Calculated properties

DFT (LDA) run on 2H-silicon carbide, started as wurtzite finished: ΔE relative to R3m = 3.02 meV/atom